Formula  Symmetry  System  Theory  Result
Cu2PI  P-6m2  1.5 GPa  PBE+D3(BJ)  near-Fermi-level density of states (DOS, window half-width ≈ 0.4 eV) 0.378 states/eV per atom
Zr5S2Se8  P-3m1  -  optB88-vdW  formation energy -1.50 eV atom⁻¹
LiAsNF  R3m  -  HSE06@PBE  theoretical smallest valence-to-conduction band gap at the same k-point 3.534 eV
MgZn3O4  P3m1  -1.6% uniaxial strain along [1-100]  WC  me* 0.21 m_e